DFT results

| compound | case | method | remark | result |
|---|---|---|---|---|
| MoOCl4 on a-SiO2 with 2.1 OSiMe3 and 2.1 OH per nm² | adsorbed without dissociation, 0.69/nm² | RPBE-D3//r2SCAN+rVV10 | not checked against measurements; one small patch, and a learned potential made the glass; the surface is metastable, as it has a lower form | adsorption energy (negative if bound) -0.63 eV |
| Cl adatom on Ir(111) precovered with 7.8 Cl atoms per nm² | slab area 1.03 × 10⁻¹⁴ cm² per cell | rev-vdW-DF2 | this method missed its lab check on clean surfaces; the search may have missed a lower arrangement of the layer | adsorption energy (negative if bound) -2.33 eV; change in adsorption energy from the clean surface (positive if weaker) 0.90 eV |
| aniline adsorbed on 4H-SiC(0001), with one H on each top Si atom | adsorbed without dissociation, 1.02/nm² | r2SCAN+rVV10 | not checked against measurements | adsorption energy (negative if bound) -0.46 eV |
| W(CO)6 adsorbed at the bare (101) facet of anatase-phase TiO2 | adsorbed without dissociation, 0.86/nm² | HSE06-D3//r2SCAN+rVV10 | not checked against measurements | adsorption energy (negative if bound) -0.99 eV |
| imidazole adsorbed on bare Cu(111) | adsorbed without dissociation, 1.14/nm² | rev-vdW-DF2 | the same calculation in r2SCAN+rVV10 missed its lab check | adsorption energy (negative if bound) -0.85 eV |
| HCl on substrate-free monolayer h-BN | adsorbed without dissociation, 0.74/nm² | ωB97M-V//r2SCAN+rVV10 | not checked against measurements | adsorption energy (negative if bound) -0.17 eV |
| TiF4 on unpassivated CoSi2(111), Si-Co-Si trilayer-terminated | adsorbed without dissociation, 0.91/nm² | vdW-DF2 | not checked against measurements | adsorption energy (negative if bound) -0.07 eV |
| OH adsorbed on hydroxylated bixbyite Y2O3(111), with 3.1 bridging OH per nm² | adsorbed without dissociation, 0.52/nm² | RPBE-D3//r2SCAN+rVV10 | not checked against measurements; the gap nearly closes, so it's sensitive to the cell and method | adsorption energy (negative if bound) -1.87 eV |
| MoCl5 adsorbed on bare Ge(100), with buckled dimers (p(2×2)) | coverage 0.78 per nm², intact | ωB97M-V//r2SCAN+rVV10 | the same calculation in r2SCAN+rVV10 missed its lab check | adsorption energy (negative if bound) -4.19 eV |
| AlBr2I adsorbed on Al/Sc-terminated Al3Sc(111) | - | optB88-vdW//rev-vdW-DF2 | the same calculation in rev-vdW-DF2 missed its lab check; some starts fell apart, so it may be short-lived | adsorption energy (negative if bound) -2.29 eV; formation energy (against Al(s), HBr(g), HI(g) and H2(g)) -5.45 eV |
| Al(NMe2)3 adsorbed on bare Co(0001) | adsorbed without dissociation, 0.68/nm² | vdW-DF2 | the same calculation in r2SCAN+rVV10 missed its lab check; counts from the monomer, though the vapour can be largely dimers | adsorption energy (negative if bound) -1.18 eV |
| MoOBr adsorbed on Si-terminated tetragonal MoSi2(112) precovered with 12.1 O per nm² | 1.24 nm² cell | optB88-vdW//rev-vdW-DF2 | the same calculation in rev-vdW-DF2 missed its lab check on clean surfaces; the surface itself rearranges; the layer rearranges into a higher form than its reference, and a lower one may exist; the layer has a lower arrangement that the search missed; may include a further rebuilding of the surface | adsorption energy (negative if bound) -3.75 eV; change in adsorption energy from the clean surface (positive if weaker) 1.92 eV |
| CH3F/RhAl(110) with mixed Al/Rh termination | - | RPBE//rev-vdW-DF2 | the same calculation in rev-vdW-DF2 missed its lab check | adsorption energy (negative if bound) 0.12 eV; formation energy (against CH4(g), HF(g) and H2(g)) 1.33 eV |
| Hf(NMe2)4 adsorbed on bare monoclinic HfO2(001) | adsorbed without dissociation, 0.95/nm² | ωB97M-V//r2SCAN+rVV10 | not checked against measurements; partly dissociated, with a bond stretched by over 18%; the clean slab may have lower forms | adsorption energy (negative if bound) -5.52 eV |
| H2 on the (111) surface of platinum | - | optB88-vdW//rev-vdW-DF2 | the same calculation in rev-vdW-DF2 missed its lab check | adsorption energy (negative if bound) -0.07 eV |
| bare m-ZrO2(-111) with adsorbed OH | adsorbed without dissociation, 0.75/nm² | RPBE-D3//r2SCAN+rVV10 | not checked against measurements | adsorption energy (negative if bound) -1.55 eV |